DFT results

With HSE06 ΔSCF on r2SCAN+rVV10 geometries, we obtain for a surface Al atom (bonded to 3 O, and to Cl of the adsorbate; 0.5 Å above the adsorbate-free surface's top heavy atom; one of 2 alike) beside the adsorbed product of the step HfCl3* → HfCl2* + Cl* (earlier: HfCl4 dissociates at its bond to Cl) on clean α-Al2O3(0001) (surface concentration Γ = 0.73 nm⁻²) (remark: its lab check passed, but had no case like this; the product may have lower forms) an Al 2p3/2 CLS relative to the substrate component of -0.66 eV. With DFT (r2SCAN), we obtain for polar orthorhombic (Pca21) ZrO2 with Gd on 6.25% of the cation sites, Sc on 6.25% of the cation sites and compensating vacancies on 3.12% of the O sites (stress-free, one quasi-random Zr28Gd2Sc2O62 cell) (remark: a more distorted form of the stress-free polar phase is lower) a mean static k value at fixed strain of 26.9, a static dielectric constant along the long a axis at fixed strain of 22.0, a b-axis static k value at fixed strain of 26.6 and a κ along the polar axis c (static, fixed strain) of 32.1. Calculations on the process MoF2Cl4(g) + e⁻ → MoF2Cl3(g) + Cl⁺(g) + 2e⁻ with B2GP-PLYP-D3(BJ)//ωB97X-D3(BJ) (remark: not checked against measurements) yield a 0 K thermochemical threshold energy of 14.61 eV. With LAK on r2SCAN geometries, we obtain for an O atom (bonded to 2 In and 2 Zn; 2.39 Å from the defect) at an O vacancy holding one H (charge -1; as H on metal; the missing O was bonded to 1 In and 3 Zn; nearest metals Ga at 1.5 Å, In at 1.8 Å, Zn at 2.5 Å, Zn at 2.6 Å and Zn at 3.3 Å) in amorphous In-Ga-Zn-O (In:Ga:Zn = 1:1:4) (remark: such values missed their lab check; a learned potential made the glass; metals trap two of the electrons, and in HSE06 such forms are almost never as stable as charge +1) a ¹⁷O C_Q of -3.50 MHz.